Calculations on V5Mo2Al2 in P-1, #2 with r2SCAN yield a resistivity × MFP, worst axis of 23.9 ×10⁻¹⁶ Ω m².

With r2SCAN, we obtain for SrPd2SbAs in I4/mmm, #139 a resistivity × MFP, worst axis of 69.3 ×10⁻¹⁶ Ω m².

With r2SCAN, we obtain for Ag6ScF12 in R-3, #148 a resistivity × MFP, worst axis of 194 ×10⁻¹⁶ Ω m² and a charge-current spin polarization P_j of -100 %.

Calculations on La2Au3Zn4Ga in P-4m2, #115 with r2SCAN yield a resistivity × MFP, worst axis of 29.6 ×10⁻¹⁶ Ω m².

With r2SCAN, we obtain for Hf2PdAl in P4/nmm, #129 a resistivity × MFP, worst axis of 31.7 ×10⁻¹⁶ Ω m².

Calculations on ErPdSi in Pmmn, #59 with r2SCAN yield a resistivity × MFP, worst axis of 41.5 ×10⁻¹⁶ Ω m².

Calculations on La3Pt8Zn in R3m with r2SCAN yield a resistivity × MFP, worst axis of 26.3 ×10⁻¹⁶ Ω m².

Calculations on LaScAs2 in R-3m, #166 with r2SCAN yield a resistivity × MFP, worst axis of 113 ×10⁻¹⁶ Ω m².

Calculations on YMg11 in I41/amd, #141 with r2SCAN yield a resistivity × MFP, worst axis of 27.3 ×10⁻¹⁶ Ω m².

Calculations on Sc6Ni5Pd in Cmmm, #65 with r2SCAN yield a resistivity × MFP, worst axis of 8.48 ×10⁻¹⁶ Ω m².

Calculations on Ti4PdAu in P4/mmm, #123 with r2SCAN yield a resistivity × MFP, worst axis of 20.6 ×10⁻¹⁶ Ω m².

With r²SCAN+rVV10, we obtain for Sr2GaSnBi in Pmmn, #59 a resistivity × MFP, worst axis of 234 ×10⁻¹⁶ Ω m².

Calculations on BaCo2Sn2 in C2/c with r2SCAN yield a resistivity × MFP, worst axis of 70.5 ×10⁻¹⁶ Ω m².

With r2SCAN, we obtain for SrGa2Al2 in I4/mmm, #139 a resistivity × MFP, worst axis of 41.8 ×10⁻¹⁶ Ω m².

Calculations on Ca3PdAl3Si2 in P-62m with r2SCAN yield a resistivity × MFP, worst axis of 28.7 ×10⁻¹⁶ Ω m².

With r2SCAN, we obtain for Pd6Ag2BP in R-3, #148 a resistivity × MFP, worst axis of 25.7 ×10⁻¹⁶ Ω m².

With r2SCAN, we obtain for IrSn3Ge in C2/m, #12 a resistivity × MFP, worst axis of 38.8 ×10⁻¹⁶ Ω m².

Calculations on Ba2Ir2Sn2B in C2/m with r2SCAN yield a resistivity × MFP, worst axis of 78.1 ×10⁻¹⁶ Ω m².

Calculations on Ta4NbIn in C2/m, #12 with r2SCAN yield a resistivity × MFP, worst axis of 22.7 ×10⁻¹⁶ Ω m².

Calculations on TiIr4Ga3 in Pmma, #51 with r2SCAN yield a resistivity × MFP, worst axis of 57.6 ×10⁻¹⁶ Ω m².

Calculations on Zr2Ti5Ni2Zn in P4/mbm with r2SCAN yield a resistivity × MFP, worst axis of 43.4 ×10⁻¹⁶ Ω m².

With r2SCAN, we obtain for CaRh2Sn4 in Pnma a resistivity × MFP, worst axis of 65.3 ×10⁻¹⁶ Ω m².

With r²SCAN+rVV10, we obtain for CrTeSe in P21/m, #11 a resistivity × MFP, worst axis of 35.4 ×10⁻¹⁶ Ω m² and a charge-current spin polarization P_j of 11 %.

Calculations on Nb6Si5 in Ibam, #72 with r2SCAN yield a resistivity × MFP, worst axis of 33.0 ×10⁻¹⁶ Ω m².

Calculations on La3Co2Cu4 in C2/m with r2SCAN yield a resistivity × MFP, worst axis of 41.0 ×10⁻¹⁶ Ω m².

Calculations on ScIrAl2 in Cmcm with r2SCAN yield a resistivity × MFP, worst axis of 15.4 ×10⁻¹⁶ Ω m².

With r2SCAN, we obtain for Ba8PdAu2P in P2/m, #10 a resistivity × MFP, worst axis of 77.5 ×10⁻¹⁶ Ω m².

With r2SCAN, we obtain for AgGa6 in P4/mmm, #123 a resistivity × MFP, worst axis of 11.1 ×10⁻¹⁶ Ω m².

With r2SCAN, we obtain for MnFeGe in Pnma, #62 a resistivity × MFP, worst axis of 15.9 ×10⁻¹⁶ Ω m² and a charge-current spin polarization P_j of 60 %.

With r2SCAN, we obtain for La2MgZn4Ga3 in P-4m2 a resistivity × MFP, worst axis of 28.1 ×10⁻¹⁶ Ω m².

Calculations on Sm2Co5Ga2 in R-3m, #166 with r2SCAN yield a resistivity × MFP, worst axis of 32.6 ×10⁻¹⁶ Ω m² and a charge-current spin polarization P_j of 11 %.

Calculations on MnSnS3 in Pnma, #62 with r²SCAN+rVV10 yield a resistivity × MFP, worst axis of 106 ×10⁻¹⁶ Ω m² and a charge-current spin polarization P_j of 84 %.